Computed values

According to r2SCAN+SOC, a (100)-oriented monoclinic platinum telluride PtTe5 surface (P2/m, no. 10) (t_film = 20.4 Å) has a workfunction of 4.9 eV.